Calculated properties

With DFT (r2SCAN), we obtain for a (201)-oriented CdMg2Pd4Tl surface in Pbam, no. 55 (remark: on (201), next to Pd) a barrier to splitting gaseous H2 in r2SCAN of 0.118 eV, an energy of H2's fragments side by side in r2SCAN of -0.64 eV and a transition-state energy for splitting H2 in r2SCAN of 0.12 eV.

With the study of doping limits (r2SCAN+rVV10, against HSE06's band edges), we obtain for O3Sn2 in P2_1/c, no. 14 a p-type doping limit above the valence-band top of 0.05 eV and a n-type doping limit below the conduction-band bottom of -0.20 eV.

With DFT (r2SCAN), we obtain for a (10-12)-oriented AgAsBa surface in P6_3/mmc, no. 194 a surface energy of 0.64 J/m2.

Calculations on N6Nb5 in P6_3/mcm, no. 193 with DFT (PBEsol) yield a magnetic moment of 0.00 μB/atom.

With r2SCAN+rVV10, we obtain for AuIn7Te4Se16 in I-4 a formation energy of -0.38 eV/atom.

Calculations on CuHg2AlSe4 in I-4 with DFT (r2SCAN) yield a volume of 25.2 Å³/atom.

With hybrid DFT (HSE06), we obtain for scheelite-type AsO4Y in I4_1/a, no. 88 a formation energy of -2.48 eV/atom.

As measured, the (110) surface of AlSb (F-43m) has an ionisation energy of 5.22 eV (single crystal, (110) face, 2e+17 carriers per cm³, 300 K, p-type, photoemission threshold). With DFT (r2SCAN), we obtain for a (110)-oriented AlSb surface in F-43m, no. 216 an ionization potential of 5.08 eV.